## amorphous InGaZnO4 (cooled at 3 K/ps), Zn atom (bonded to 4 O; 3.73 Å from the defect) at an O vacancy holding one H (charge -1; as H on metal; the missing O was bonded to 1 In, 1 Ga and 2 Zn; nearest metals Ga at 1.2 Å, Ga at 1.7 Å, Ga at 2.8 Å, Zn at 3.0 Å and In at 3.3 Å)
HSE06 on r2SCAN geometries results
remark: such values missed their lab check; a learned potential made the glass; it may ionize in a larger cell; metals trap two of the electrons, and in HSE06 such forms are almost never as stable as charge +1
⁶⁷Zn quadrupole coupling C_Q (eQV_zz/h): -22.7 MHz